* wurtzite AlN (P63mc), Ti_Al–Ca_Al, charge +1, spin 1/2, about C1 symmetry, nucleus: Ca with 5 N at 2.16 to 2.84 Å, part of the defect, 2.21 Å from the atom with the most spin: HSE06 hybrid DFT (remark: the isotropic part lacks core polarization) A_iso(⁴³Ca) -17.6 MHz, anisotropic ⁴³Ca hyperfine constant b (A∥ = a + 2b) -8.57 MHz
* monoclinic HfO2 (P21/c), N_O–Ca_Hf, charge +1, spin 1, on the O site with 3 Hf at a mean 2.08 Å, about C1 symmetry, nucleus: Ca with 6 O at 2.14 to 2.43 Å and 1 N at 2.37 Å, part of the defect, 2.37 Å from the atom with the most spin: r²SCAN on HSE06 geometries (remark: the isotropic part lacks core polarization) A_iso(⁴³Ca) -0.03 MHz, anisotropic ⁴³Ca hyperfine constant b (A∥ = a + 2b) -0.91 MHz
* monoclinic Ga2O3, Hf_Ga–Ca_Ga, charge +1, spin 1/2, on the Ga site with 6 O at a mean 2.00 Å and the Ga site with 6 O at a mean 2.00 Å, about C1 symmetry, nucleus: Ca with 6 O at 2.15 to 2.31 Å, part of the defect, 2.29 Å from the atom with the most spin: DD-PBE0 on HSE06 geometries (remark: the isotropic part lacks core polarization) A_iso(⁴³Ca) 2.29 MHz, anisotropic ⁴³Ca hyperfine constant b (A∥ = a + 2b) -0.44 MHz
* monoclinic ZrO2 (P21/c), Ta_Zr–Ca_Zr, charge -2, spin 1/2, about C1 symmetry, nucleus: Ca with 7 O at 2.22 to 2.43 Å, part of the defect, 3.31 Å from the atom with the most spin: PBEsol on HSE06 geometries (remark: the isotropic part lacks core polarization) A_iso(⁴³Ca) -0.06 MHz, anisotropic ⁴³Ca hyperfine constant b (A∥ = a + 2b) -0.11 MHz
* cubic Y2O3 (Ia-3), N_O–Ca_Y, charge +1, spin 1/2, on the Y site with 6 O at a mean 2.28 Å, about C1 symmetry, nucleus: Ca with 5 O at 2.27 to 2.33 Å and 1 N at 2.36 Å, part of the defect, 2.36 Å from the atom with the most spin: DD-PBE0 on HSE06 geometries (remark: the isotropic part lacks core polarization) A_iso(⁴³Ca) 1.43 MHz, anisotropic ⁴³Ca hyperfine constant b (A∥ = a + 2b) -1.36 MHz
* wurtzite GaN (P63mc), Ca on Ga's site next to Mg on Ga's site, charge 0, spin 1, about C1 symmetry, nucleus: Ca with 4 N at 2.19 to 2.27 Å, part of the defect, 2.23 Å from the atom with the most spin: PBEsol on HSE06 geometries (remark: the isotropic part lacks core polarization) A_iso(⁴³Ca) 2.10 MHz, anisotropic ⁴³Ca hyperfine constant b (A∥ = a + 2b) -2.74 MHz